First-principles data

formula; symmetry; functional; specific surface energy [J/m²]; ionization potential of the surface [eV]
stannite Cu2HgSnSe4; No. 121; r2SCAN+rVV10, for its lowest face; 0.41; 5.03
MnNb2O6; No. 60; r2SCAN+rVV10, for its lowest face; 1.17; 5.72